Simulation summary

formula	symmetry	system	functional	average volume per atom [Å³/atom]
IrPtSi2	Pmn2_1	-2.25% uniaxial strain along [010]	DFT (PBEsol)	14.3